Task: estimate the r²SCAN result for an O atom (bonded to 4 In; 3.93 Å from the defect) at interstitial H (charge +1; as a hydroxyl; nearest metals Ga at 2.4 Å, In at 2.6 Å, In at 2.7 Å, In at 2.9 Å and In at 3.1 Å) in amorphous oxide of In and Ga in the atomic ratio 3:1 (remark: such values missed their lab check; a learned potential made the glass).
Answer: ¹⁷O quadrupolar coupling constant C_Q 2.96 MHz and quadrupole asymmetry parameter η 0.33